crystal & space group & system & method & remark & result \\
\hline
MnCo$_{4}$Ni$_{4}$ (100) & No. 139 & 7.4 Å thick film & PBEsol+DMFT & - & maximum PM-phase persistent d-shell moment 3.333 Bohr magnetons; maximum short-time (τ = 0) d-shell moment 3.537 Bohr magnetons \\
Y$_{2}$ZrIr$_{3}$ (10-10) & No. 194 & 14.6 Å thick film & LDA & doubtful: it includes the strain energy of another functional's geometry & E$_{surf}$ 2.29 J m-2 \\
V$_{5}$MnSi$_{2}$ & No. 115 & neutral vacancy on the vanadium sublattice ($\mathrm{v_{V}}$) (site 2 of 2), cell size N$_{atoms}$ = 32 & r2SCAN & - & mean outward relaxation of the nearest neighbours around the defect 0.004 Å; largest atomic shift in the host crystal 0.157 Å \\
Fe$_{2}$CoNi & No. 160 & - & LDA & - & magnetic moment 1.82 μ_B/atom \\